Calculated properties

Formula	Space group	Case	Functional	Remark	Result
RbNaTiO3	Cmcm, #63	-	DFT-HSE06	-	heat of formation -2.52 eV/atom
SrPdSb	Cmcm, #63	-	DFT-r2SCAN	-	calculated band gap 0.00 eV
calcium thioaluminate (CaAl2S4)	R-3m, #166	-	PBEsol+D3(BJ)	-	lowest optical phonon frequency at Γ (imaginary shown as negative) 47.48 1/cm
TiMoSe2Te2	P-6m2, #187	-	DFT (LDA)	-	electronic density of states near the Fermi level (within about 0.2 eV) 0.439 states/eV per atom
europium polonide (EuPo)	Fm-3m, #225	-	DFT-PBEsol	-	electronic density of states near the Fermi level (within about 0.4 eV) 2.896 states/eV per atom; spin polarisation near the Fermi level 97.78 %; largest local magnetic moment (spin contribution) 6.895 μ_B
Ti2VZn	P4/mmm, #123	-	HISS+SOC	-	calculated band gap 0.00 eV
ordered Sn0.5Ge0.5Se0.5Te0.5	P2_1/m, #11	+1% [010] uniaxial strain	optB88-vdW	-	strain-induced change in total energy 0.363 meV/atom; longitudinal stress in uniaxial tension (+) or compression (−) 0.414 GPa
Ca4Cl3FAt4	I-42m, #121	-	mBEEF	doubtful: it includes the strain energy of another functional's geometry	heat of formation -2.35 eV/atom
MgFeNi2C	P4/mmm, #123	-	DFT-r2SCAN	doubtful	V/N 11.2 Å^3/atom
ordered Zn0.75Hg0.25S	Cmmm, #65	-	DFT-PBEsol	-	electronic density of states near the Fermi level (within about 0.2 eV) 0.170 states/eV per atom
MgCdHg2Te4	P-42m	-	DFT (LDA)	-	directional harmonic mean hole mass ⟨1/m_h*⟩⁻¹ 0.101 mₑ; isotropic shear modulus μ (Hill approximation) 12.86 GPa; VRH Young's modulus 35.38 GPa; highest Γ-point phonon frequency of the simulation cell 258.4 1/cm; excess enthalpy over a mechanical mixture of P-43m MgCd3Te4 and P-43m MgHg3Te4 1.893 meV/atom; ν_VRH 0.376
LaNbO4	I41/a	-3% uniaxial strain along [001]	DFT-r2SCAN	-	strain-induced change in total energy 5.505 meV/atom; longitudinal stress in uniaxial tension (+) or compression (−) -4.194 GPa